Simulation summary

Compound & Space group & Method & Result \\
\hline
C17H14O3 & Cmc2_1, no. 36 & r2SCAN with spin–orbit coupling & VB spin splitting 0.00 meV; conduction-band spin splitting 0.00 meV \\
Sr3SnSe4 & P4/mmm, no. 123 & r2SCAN with spin–orbit coupling & VB spin splitting 0.00 meV; linear-in-k valence-band spin-splitting parameter 0.00 eV Å; conduction-band spin splitting 0.00 meV; conduction band spin splitting parameter α_c 0.00 eV Å \\
SiSe2 & Cmc2_1, no. 36 & r2SCAN with spin–orbit coupling & VB spin splitting 1 meV; conduction-band spin splitting 0.00 meV \\
C7H9NO & Pc & r2SCAN with spin–orbit coupling & VB spin splitting 0.00 meV; conduction-band spin splitting 0.00 meV \\
Rb5AuCl4 & I4/mmm, no. 139 & r2SCAN with spin–orbit coupling & VB spin splitting 0.00 meV; linear-in-k valence-band spin-splitting parameter 0.00 eV Å; conduction-band spin splitting 0.00 meV; conduction band spin splitting parameter α_c 0.00 eV Å \\
C32H36Br2N4 & P-1, no. 2 & r2SCAN with spin–orbit coupling & VB spin splitting 0.00 meV; linear-in-k valence-band spin-splitting parameter 0.00 eV Å; conduction-band spin splitting 0.00 meV; conduction band spin splitting parameter α_c 0.00 eV Å \\
stephanite (Ag5SbS4) & - & r2SCAN with spin–orbit coupling & VB spin splitting 40 meV; linear-in-k valence-band spin-splitting parameter 0.37 eV Å; conduction-band spin splitting 0.00 meV; conduction band spin splitting parameter α_c 0.06 eV Å \\
InAlSe3 & Cmc2_1, no. 36 & r2SCAN with spin–orbit coupling & VB spin splitting 75 meV; conduction-band spin splitting 0.00 meV; conduction band spin splitting parameter α_c 0.11 eV Å \\
C15H11NOS2 & P-1, no. 2 & r2SCAN with spin–orbit coupling & VB spin splitting 0.00 meV; linear-in-k valence-band spin-splitting parameter 0.00 eV Å; conduction-band spin splitting 0.00 meV; conduction band spin splitting parameter α_c 0.00 eV Å \\
monoclinic SrCrO4 & - & r2SCAN with spin–orbit coupling & VB spin splitting 0.00 meV; linear-in-k valence-band spin-splitting parameter 0.00 eV Å; conduction-band spin splitting 0.00 meV; conduction band spin splitting parameter α_c 0.00 eV Å \\
C21H21ClO3Sn & R3 & r2SCAN with spin–orbit coupling & VB spin splitting 0.00 meV; conduction-band spin splitting 0.00 meV \\
Rb2XeF8 & Imm2, no. 44 & r2SCAN with spin–orbit coupling & VB spin splitting 2 meV; conduction-band spin splitting 20 meV; conduction band spin splitting parameter α_c 0.16 eV Å \\
C11H8FNO & P-1 & r2SCAN with spin–orbit coupling & VB spin splitting 0.00 meV; linear-in-k valence-band spin-splitting parameter 0.00 eV Å; conduction-band spin splitting 0.00 meV; conduction band spin splitting parameter α_c 0.00 eV Å \\
Cs2Sc2TeSe3 & P3m1 & r2SCAN with spin–orbit coupling & VB spin splitting 0.00 meV; conduction-band spin splitting 0.00 meV \\
perovskite SrBiO3 & - & r2SCAN with spin–orbit coupling & VB spin splitting 0.00 meV; linear-in-k valence-band spin-splitting parameter 0.00 eV Å; conduction-band spin splitting 0.00 meV; conduction band spin splitting parameter α_c 0.00 eV Å \\
RbSr2NbO5 & Immm, no. 71 & r2SCAN with spin–orbit coupling & VB spin splitting 0.00 meV; linear-in-k valence-band spin-splitting parameter 0.00 eV Å; conduction-band spin splitting 0.00 meV; conduction band spin splitting parameter α_c 0.00 eV Å \\
Cs3HS2O8 & C2/m, no. 12 & r2SCAN with spin–orbit coupling & VB spin splitting 0.00 meV; linear-in-k valence-band spin-splitting parameter 0.00 eV Å; conduction-band spin splitting 0.00 meV; conduction band spin splitting parameter α_c 0.00 eV Å \\
KMgInP2 & C2/m, no. 12 & r2SCAN with spin–orbit coupling & VB spin splitting 0.00 meV; linear-in-k valence-band spin-splitting parameter 0.00 eV Å; conduction-band spin splitting 0.00 meV; conduction band spin splitting parameter α_c 0.00 eV Å \\
Mg4SnN4 & P-1, no. 2 & r2SCAN with spin–orbit coupling & VB spin splitting 0.00 meV; linear-in-k valence-band spin-splitting parameter 0.00 eV Å; conduction-band spin splitting 0.00 meV; conduction band spin splitting parameter α_c 0.00 eV Å \\
C9H12INO3 & P21 & r2SCAN with spin–orbit coupling & VB spin splitting 62 meV; conduction-band spin splitting 30 meV \\
Cs3KIn2Br6 & C2/m, no. 12 & r2SCAN with spin–orbit coupling & VB spin splitting 0.00 meV; linear-in-k valence-band spin-splitting parameter 0.00 eV Å; conduction-band spin splitting 0.00 meV; conduction band spin splitting parameter α_c 0.00 eV Å \\
Ba2(BO3)Cl & P-3m1, no. 164 & r2SCAN with spin–orbit coupling & VB spin splitting 0.00 meV; linear-in-k valence-band spin-splitting parameter 0.00 eV Å; conduction-band spin splitting 0.00 meV; conduction band spin splitting parameter α_c 0.00 eV Å \\
K2BiUO6 & P4/m, no. 83 & r2SCAN with spin–orbit coupling & VB spin splitting 0.00 meV; linear-in-k valence-band spin-splitting parameter 0.00 eV Å; conduction-band spin splitting 0.00 meV; conduction band spin splitting parameter α_c 0.00 eV Å \\
CsBr3 & Pnma, no. 62 & r2SCAN with spin–orbit coupling & VB spin splitting 0.00 meV; linear-in-k valence-band spin-splitting parameter 0.00 eV Å; conduction-band spin splitting 0.00 meV; conduction band spin splitting parameter α_c 0.00 eV Å \\
RbNaAs2O6 & C2/c & r2SCAN with spin–orbit coupling & VB spin splitting 0.00 meV; linear-in-k valence-band spin-splitting parameter 0.00 eV Å; conduction-band spin splitting 0.00 meV; conduction band spin splitting parameter α_c 0.00 eV Å \\
K4Tl3ScO8 & R-3m, no. 166 & r2SCAN with spin–orbit coupling & VB spin splitting 0.00 meV; linear-in-k valence-band spin-splitting parameter 0.00 eV Å; conduction-band spin splitting 0.00 meV; conduction band spin splitting parameter α_c 0.00 eV Å \\
BaSrZnSe3 & Pnma & r2SCAN with spin–orbit coupling & VB spin splitting 0.00 meV; linear-in-k valence-band spin-splitting parameter 0.00 eV Å; conduction-band spin splitting 0.00 meV; conduction band spin splitting parameter α_c 0.00 eV Å \\
KTlMgBr4 & P2_1/m, no. 11 & r2SCAN with spin–orbit coupling & VB spin splitting 0.00 meV; linear-in-k valence-band spin-splitting parameter 0.00 eV Å; conduction-band spin splitting 0.00 meV; conduction band spin splitting parameter α_c 0.00 eV Å \\
(H3O)Br·H2O & P21/c & r2SCAN with spin–orbit coupling & VB spin splitting 0.00 meV; linear-in-k valence-band spin-splitting parameter 0.00 eV Å; conduction-band spin splitting 0.00 meV; conduction band spin splitting parameter α_c 0.00 eV Å \\
TlTi2(PO4)3 & R-3c & r2SCAN with spin–orbit coupling & VB spin splitting 0.00 meV; linear-in-k valence-band spin-splitting parameter 0.00 eV Å; conduction-band spin splitting 0.00 meV; conduction band spin splitting parameter α_c 0.00 eV Å \\
SrSnF6 & R-3 & r2SCAN with spin–orbit coupling & VB spin splitting 0.00 meV; linear-in-k valence-band spin-splitting parameter 0.00 eV Å; conduction-band spin splitting 0.00 meV; conduction band spin splitting parameter α_c 0.00 eV Å \\
Hg3AsSe4I & P6_3mc, no. 186 & r2SCAN with spin–orbit coupling & VB spin splitting 0.00 meV; conduction-band spin splitting 3 meV \\